First-principles data

Ir (iridium) in Fm$\bar{3}$m, no. 225, brittle cleavage on a (111) plane containing an interstitial carbon layer, C coverage 3.91 atoms nm⁻² or 1 per 4 primitive 1×1 cells, no net cell charge, cleavage through a 2.22 Å interlayer gap | PBEsol on rescaled r2SCAN geometries (remark: not checked against measurements) | change in the relaxed work of separation per C atom (its segregation energy from the crystal to the new surface, negative if it embrittles): -1.99 eV | relative change in the relaxed work of separation (from the pure crystal's): -23.6 % | relaxed work of separation (both faces together): 4.07 J/m²